Calculated properties

[r2SCAN] monoclinic HfO2, (O_i + W_Hf) complex, most stable configuration of each charge state (remark: the supercell may bias an open shell's anisotropy; not checked against measurements): lowest principal value of the elastic dipole (positive if it expands the crystal) (charge -1, Fermi level at the valence band top) = -8.7 eV, middle principal value of the elastic dipole (positive if it expands the crystal) (charge -1, Fermi level at the valence band top) = -3.6 eV, highest principal value of the elastic dipole (positive if it expands the crystal) (charge -1, Fermi level at the valence band top) = 3.2 eV
[r2SCAN] 4H-SiC, point defect Fe_Si, most stable configuration of each charge state (remark: not checked against measurements): lowest principal value of the elastic dipole (positive if it expands the crystal) (charge 0) = -1.6 eV, middle principal value of the elastic dipole (positive if it expands the crystal) (charge 0) = 6.6 eV, highest principal value of the elastic dipole (positive if it expands the crystal) (charge 0) = 7.0 eV